Crystal  Case  Theory  Remark  Core-level Ir 4f7/2 binding energy (from the Fermi level, calibrated to one measured line) [eV]  Core-level Ir 4f7/2 binding-energy shift (relative to the substrate's own line) [eV]
clean Ir(111)  surface Ir atom (bonded to H and 9 Ir; 0.1 Å above the adsorbate-free surface's top heavy atom) beside intact adsorbed GaMe3, coverage 0.98 × 10¹⁴ cm⁻²  PBEsol ΔSCF on r²SCAN+rVV10 geometries  its lab check passed, but had no case like this; at best metastable, as a reacted form is lower  60.54  -0.27